r²SCAN gives AgAuCdO4 (P-1) an energy relative to the composition-weighted average of Ag₂CdO₄ and Au₂CdO₄ in their I41/a forms of -5.051 meV/atom.